First-principles data

YHf3N4 (R-3m, No. 166) by DFT (PBEsol) => shear modulus G 163 GPa, Young's modulus E 403 GPa
Na2LaCu2Te4 (C2/m, No. 12) by r2SCAN+rVV10 => shear modulus G 9 GPa, Young's modulus E 25 GPa
Ti16Si31P (C2, No. 5) by DFT (r2SCAN) => shear modulus G 124 GPa, Young's modulus E 291 GPa
Sr2CuSi3 (Fmmm) by DFT (r2SCAN) => shear modulus G 54 GPa, Young's modulus E 128 GPa
Zr5Ga2C3 (R-3m, No. 166) by DFT (r2SCAN) => shear modulus G 105 GPa, Young's modulus E 253 GPa
wurtzite HgS (P63mc) by r2SCAN+rVV10 => shear modulus G 13 GPa, Young's modulus E 37 GPa
Hf2ZnN (P6_3/mmc, No. 194) by DFT (r2SCAN) => shear modulus G 95 GPa, Young's modulus E 236 GPa
W5Mo4 (I4/mmm) by DFT (r2SCAN) => shear modulus G 146 GPa, Young's modulus E 378 GPa